At the HSE level, a sheet of CdPb5O6 (on the lattice of CdSn5O6) shows a calculated band gap of 2.90 eV.